{"formula": "bare TiN(100) versus amorphous Si3N4 with 4.3 NH2 and 4.3 NH per nm²", "case": "initial uptake of (2,4-dimethylpentadienyl)(ethylcyclopentadienyl)ruthenium after the inhibitor acetic acid (100 Pa; a full layer wherever it stays), precursor at 10 Pa", "xc": "transition-state theory on r2SCAN+rVV10 (no better than guessing on published processes)", "remark": "this method missed its lab check on sticking probabilities; first steps on ideal surfaces, not a film's selectivity; one patch of a glass that a learned potential made; the slab has a lower form; this approach missed its lab check on selectivity; uptake on Si3N4 is rough; uptake on TiN(100) may be too low", "orders of magnitude in uptake-rate ratio, TiN(100) over Si3N4, at 150 °C": -36.8, "orders of magnitude in uptake-rate ratio, TiN(100) over Si3N4, at 250 °C": -29.9, "orders of magnitude in uptake-rate ratio, TiN(100) over Si3N4, at 350 °C": -25.2}